Simulation summary

| Crystal | Symmetry | System | Method | Remark | Result |
|---|---|---|---|---|---|
| Al₅Mo | P6₃22, No. 182 | Mn_Mo defect, x_Mn = 25% | vdW-DF3-opt2 | - | density of states N(E) averaged over approximately EF ± 0.4 eV 0.235 states/eV per atom |
| TiHf₃N₄ | C2/m, No. 12 | - | HSE06 hybrid DFT | - | density of states N(E) averaged over approximately EF ± 0.4 eV 0.297 states/eV per atom |
| RhLaSb₂ | C2/m, No. 12 | Pd_Rh defect, substituted fraction x = 1/8 | r2SCAN meta-GGA | doubtful: the cells may differ in a second way, such as a distortion that only some of them made, so their differences needn't come from the stated change | density of states N(E) averaged over approximately EF ± 0.4 eV 0.589 states/eV per atom |
| A15 AuTa₃ | Pm3̄n, No. 223 | Re_Au defect, substituted fraction x = 1/8 | HSE06 hybrid DFT | - | density of states N(E) averaged over approximately EF ± 0.4 eV 0.810 states/eV per atom |
| TlAuSb | Pna2₁, No. 33 | Tl_Sb× defect (site 2 of 2), 24-atom supercell | r2SCAN meta-GGA | - | density of states N(E) averaged over approximately EF ± 0.4 eV 0.329 states/eV per atom |
| LaWO4 | C2/c | - | WC | - | density of states N(E) averaged over approximately EF ± 0.4 eV 0.453 states/eV per atom |
| MoSi₇C₈ | I4̄m2, No. 119 | Ge_Si defect (site 1 of 2), substituted fraction x = 1/14 | TM | - | density of states N(E) averaged over approximately EF ± 0.4 eV 0.147 states/eV per atom; spin polarisation in the vicinity of the Fermi level 22.04 %; total spin magnetic moment of the cell 3.764 μ_B; largest on-site spin moment 1.376 μ_B |
| D022 VPt3 | I4/mmm | Ni substituting for Pt (site 1 of 2), 1 in 24 | r2SCAN+rVV10 | doubtful | density of states N(E) averaged over approximately EF ± 0.4 eV 0.838 states/eV per atom; spin polarisation in the vicinity of the Fermi level 39.24 %; total spin magnetic moment of the cell 7.468 μ_B; largest on-site spin moment 1.417 μ_B |
| AlZr₃S | Cmcm, No. 63 | Pb_Zr defect (15-fold site), substituted fraction x = 1/18 | r2SCAN meta-GGA | - | density of states N(E) averaged over approximately EF ± 0.4 eV 0.559 states/eV per atom |
| ZnAg₅Mg | P4/mmm, No. 123 | - | r2SCAN+D3(BJ)-ATM | - | density of states N(E) averaged over approximately EF ± 0.4 eV 0.296 states/eV per atom |
| CuMg₄O₅ | I4/mmm, No. 139 | - | SCAN+rVV10 | - | density of states N(E) averaged over approximately EF ± 0.4 eV 0.101 states/eV per atom; spin polarisation in the vicinity of the Fermi level -91.74 %; largest on-site spin moment 0.638 μ_B |
| CuSrGe | P6₃/mmc, No. 194 | Ge_Cu× defect, 24-atom supercell | DFT (PBEsol) | - | density of states N(E) averaged over approximately EF ± 0.4 eV 0.467 states/eV per atom |
| GaCu₂Ti | Fm3̄m, No. 225 | Pt_Cu defect, substituted fraction x = 1/16 | HSE06 hybrid DFT | - | density of states N(E) averaged over approximately EF ± 0.4 eV 0.285 states/eV per atom |
| Pd₂ZrP₂ | P3̄m1, No. 164 | - | HSE06 hybrid DFT | - | density of states N(E) averaged over approximately EF ± 0.4 eV 0.480 states/eV per atom |
| TiNb₂HfO₈ | Pm, No. 6 | Se_O defect (site 1 of 8), substituted fraction x = 1/16 | r2SCAN meta-GGA | doubtful: the average over energy may be far from the value at the Fermi level itself, and can even change the other way | density of states N(E) averaged over approximately EF ± 0.4 eV 0.269 states/eV per atom |
| Ir₃Cr | Pm3̄m, No. 221 | Pt_Ir defect, substituted fraction x = 1/24 | BLYP | - | density of states N(E) averaged over approximately EF ± 0.4 eV 0.781 states/eV per atom; spin polarisation in the vicinity of the Fermi level 36.10 %; total spin magnetic moment of the cell 10.56 μ_B; largest on-site spin moment 1.777 μ_B |
| Nb₅As₄ | I4/m, No. 87 | Cr_Nb defect (12-fold site), substituted fraction x = 1/15 | BEEF-vdW | - | density of states N(E) averaged over approximately EF ± 0.4 eV 0.463 states/eV per atom |
| GaZnBa | Pnma, No. 62 | V_Ga× defect, 24-atom supercell | rev-vdW-DF2 | - | density of states N(E) averaged over approximately EF ± 0.4 eV 0.591 states/eV per atom |
| Mo₃HfS₄Te₂Se₂ | Cm, No. 8 | - | MS1 | - | density of states N(E) averaged over approximately EF ± 0.4 eV 0.377 states/eV per atom |
| In₇Te | Fm3̄m, No. 225 | Nᵢ× defect, 32-atom supercell | r2SCAN+SOC | - | density of states N(E) averaged over approximately EF ± 0.4 eV 0.434 states/eV per atom |
| Ba2TaO4 | I4/mmm | neutral O vacancy (next to 1 Ta), 35-atom cell | r2SCAN meta-GGA | - | density of states N(E) averaged over approximately EF ± 0.4 eV 0.337 states/eV per atom |
| MoN (molybdenum mononitride) | P6₃/mmc, No. 194 | O_N defect, x_O = 6.25% | MS2 | - | density of states N(E) averaged over approximately EF ± 0.4 eV 0.435 states/eV per atom |
| ZrY₂CaAs₄ | P2/m, No. 10 | V_Ca× defect, 32-atom supercell | DFT (PBEsol) | - | density of states N(E) averaged over approximately EF ± 0.4 eV 0.311 states/eV per atom |
| SnSi₆CGe₆ | P1, No. 1 | V_Ge× defect (site 2 of 6), 28-atom supercell | r2SCAN meta-GGA | - | density of states N(E) averaged over approximately EF ± 0.4 eV 0.171 states/eV per atom |
| AlCu₂S₃ | Cc, No. 9 | - | SCAN+rVV10 | - | density of states N(E) averaged over approximately EF ± 0.4 eV 0.506 states/eV per atom |
| InRhFeHf | F4̄3m, No. 216 | Si_In defect, substituted fraction x = 1/8 | DFT (PBEsol) | - | density of states N(E) averaged over approximately EF ± 0.4 eV 0.539 states/eV per atom |
| Pd₂YSi | P6₃/mmc, No. 194 | - | r2SCAN+SOC | - | density of states N(E) averaged over approximately EF ± 0.4 eV 0.470 states/eV per atom |
| SnZn₃Pt₄Ca₂ | P4̄m2, No. 115 | V_Zn× defect (8-fold site), 30-atom supercell | r2SCAN+SOC | - | density of states N(E) averaged over approximately EF ± 0.4 eV 0.342 states/eV per atom |
| Y6RhIn2 | P-62m | neutral In-on-Y antisite (14-fold site), 27-atom cell | DFT (PBEsol) | - | density of states N(E) averaged over approximately EF ± 0.4 eV 1.181 states/eV per atom |
| In₈IrO₈ | I4/mmm, No. 139 | - | DFT-LDA | - | density of states N(E) averaged over approximately EF ± 0.4 eV 0.338 states/eV per atom; largest on-site spin moment 0.000 μ_B |
| Ni₂LiP₂ | I4/mmm, No. 139 | Al_Li defect, substituted fraction x = 1/5 | r2SCAN meta-GGA | - | density of states N(E) averaged over approximately EF ± 0.4 eV 0.453 states/eV per atom |
| Nb₄HfN₅ | I4/m, No. 87 | - | r2SCAN meta-GGA | - | density of states N(E) averaged over approximately EF ± 0.4 eV 0.308 states/eV per atom |